First-principles data

InGaZnO₄ (amorphous, low density, 4.75 g/cm³), O atom (bonded to 1 In, 1 Ga and 1 Zn at 1.78 to 2.16 Å), defect-free, melt-quenched sample 8 by LAK on r2SCAN geometries (remark: such values missed their lab check; a learned potential made the glass) -> ¹⁷O C_Q 4.37 MHz